{"compound": "α-cristobalite SiO2(101) slab bearing 4.9 single silanols (≡Si-OH) per square nanometer of surface", "system": "band of the O-H stretch of hydrogen-bonded OH bonded to Si (the higher in wavenumber of 2 such; one mode per cell) at the reacting site after the step O-SiMe3* + SiH(NMe2)3 → O-SiH(NMe2)2* + SiMe3(NMe2) (earlier: SiMe3(NMe2) binds at O-H and loses NMe2 as HNMe2), computational cell 1.6 nm² in area", "method": "GGA-PBEsol", "remark": "such values missed their lab check in r2SCAN+rVV10; the product may have lower forms", "harmonic vibrational wavenumber ν̃ [cm^-1]": 3221}